Calculated properties

crystal  symmetry  case  method  remark  magnetic moment [μB/atom]
Co2PtNi  I4/mmm  -1% biaxial strain in the (100) plane  AM05  -  1.15
monoclinic Co3Ir5Nb4  P2/m, monoclinic  -  GGA-PBEsol  doubtful  0.19